First-principles data

Task: estimate the DFT-HSE06 result for LaAlTa2O8 in P2.
Answer: calculated band gap Eg 5.26 eV

Q: What does MVS give for an isolated sheet of NbS2Br2 in C2/m, #12 (1 ML)?
A: The VBM depth below vacuum is 6.00 eV.

Q: What does DFT-r2SCAN give for an ordered GaP0.2Sb0.8(100) slab in Imm2, #44 (slab thickness = 6.3 Å)?
A: The VBM depth below vacuum is 4.98 eV.

Task: estimate the DFT-r2SCAN result for a neutral vacant Au site (5-fold site) in Ba2PdAu3Zn4 in P-4m2, #115 (30-atom host supercell, chemical potentials taken from the elemental phases).
Answer: energy of formation 1.67 eV

Task: estimate the vdW-DF-C09 result for a Mg4In3Ga2(001) slab in C2/m, #12 (slab thickness = 8.9 Å) (remark: doubtful: it includes the strain energy of another functional's geometry).
Answer: specific surface energy 0.83 J m⁻²

Q: What does DFT-r2SCAN give for a neutral I-on-Na antisite defect in NaICl2 in R-3m, #166 (simulation box of 28 atoms)?
A: The net magnetic moment of the simulation cell (spin only) is 1.999 μ_B and the largest local magnetic moment (spin contribution) is 0.808 μ_B.

Task: estimate the DFT-r2SCAN result for ordered Ba0.5Ca0.5 in P4/nmm, #129.
Answer: volume 53.6 Å3/atom

Task: estimate the r2SCAN+rVV10 result for the (010) surface of WNiAl in Cmmm (14.7 Å film).
Answer: DOS near EF (about ±0.2 eV) 0.851 states/eV per atom

Q: What does r2SCAN+D3(BJ)-ATM+SOC give for a neutral Ge-on-Nb antisite defect (site 2 of 4) in Ti2Nb8Ge3Si3 in P1, #1 (simulation box of 32 atoms)?
A: The DOS near EF (about ±0.4 eV) is 0.589 states/eV per atom.

Q: What does DFT-r2SCAN give for a neutral Ge-on-Rh antisite defect in La5Rh2Ge in Fmmm, #69 (simulation box of 32 atoms)?
A: The mean outward displacement of first-shell atoms from the defect site is 0.062 Å and the largest displacement magnitude among host-lattice atoms is 0.171 Å.

Task: estimate the EAM (force field) result for Ni2CuAl in I-4m2, #119.
Answer: G_VRH 32.65 GPa, VRH-averaged elastic modulus E 85.91 GPa, elastic stiffness constant C11 95.06 GPa, elastic stiffness constant C12 61.40 GPa, elastic stiffness constant C13 70.30 GPa and elastic stiffness constant C33 110.5 GPa

Q: What does BEEF-vdW give for Pd at the Zn position in β-zinc molybdenum oxide (1 of 4 replaced)?
A: The net magnetic moment of the simulation cell (spin only) is 2 μ_B and the largest local magnetic moment (spin contribution) is 1.192 μ_B.